DFT results

We ran HISS on Sr2Ag2Ga (space group C2/c) and found that its calculated band gap is 0.0 eV. We ran DFT-HSE06 on LiUN2 (space group I41/amd) (remark: doubtful) and found that its calculated band gap is 1.9 eV. We ran DFT-HSE06 on Pd5Au(010) (space group C2/m) (8.3 Å thick) and found that its calculated band gap is 0.0 eV. We ran HSEsol on Sr3Cd2P4(010) (space group C2/m) (4.3 Å thick) and found that its calculated band gap is 0.9 eV.